Simulation summary

PBEsol on HSE06 geometries gives Hf(Al)–Ge(Al) in wurtzite AlN [P63mc] (charge +1, spin 1/2, about C1 symmetry, nucleus: Al with 4 N at 1.88 to 1.89 Å, 3.16 Å from the atom with the most spin) (remark: this charge is never the stable one; the isotropic part lacks core polarization) an isotropic component of the aluminum-27 hyperfine interaction of 32.7 MHz and a b(²⁷Al) = (A∥ − A_iso)/2 of 1.90 MHz.
PBEsol on HSE06 geometries predicts that V(O)–Y(Al) in alpha-Al2O3 [R-3c] (charge +1, spin 1/2, about C1 symmetry, nucleus: Al with 5 O at 1.82 to 1.95 Å, with the most spin) (remark: the isotropic part lacks core polarization) has an isotropic component of the aluminum-27 hyperfine interaction of 188 MHz and a b(²⁷Al) = (A∥ − A_iso)/2 of 15.7 MHz.